{"compound": "TlMgVO4", "space_group": "F-43m", "method": "r2SCAN shifted to the HSE06 gap+SOC", "refractive index n (λ → ∞)": 1.81, "ε∞": 3.26, "index of refraction n for 589 nm light": 1.86, "reciprocal dispersive power": 23, "threshold energy for direct absorption of 1 per micrometer [eV]": 4.44, "calculated excess of the optical onset over the energy gap [eV]": 0.00}